Simulation summary

rev-vdW-DF2 predicts that CH* on Si-terminated tetragonal WSi2(112) with O* preadsorbed at 12.1 nm⁻² (1.24 nm² cell) (remark: the surface itself rearranges; the layer rearranges into a higher form than its reference, and a lower one may exist; may include a further rebuilding of the surface) has a shortest bond from adsorbate C to surface Si of 1.90 Å, a shortest bond from adsorbate C to surface W of 2.02 Å and a C-H bond length within the adsorbate of 1.11 Å.
rev-vdW-DF2 predicts that CH3 adsorbed on Co/Si-terminated CoSi(100) precovered with 1.3 iPr-amd per nm² (1.56 nm² cell, iPr-amd: N,N'-diisopropylacetamidinate) has a shortest bond from adsorbate C to surface Si of 1.94 Å, a shortest bond from adsorbate C to surface Co of 2.33 Å, a shortest bond from adsorbate H to surface Co of 1.82 Å and a longest C-H bond length within the adsorbate of 1.15 Å.
rev-vdW-DF2 predicts that CH3CH(CH3)NCHCH adsorbed on the NiSi (010) facet terminated by nickel and silicon (b axis shortest, c axis longest) has a shortest bond from adsorbate C to surface Si of 1.85 Å, a shortest bond from adsorbate C to surface Ni of 2.26 Å, a shortest bond from adsorbate N to surface Si of 1.81 Å, a longest C-C bond length within the adsorbate of 1.53 Å and a longest C-N bond length within the adsorbate of 1.49 Å.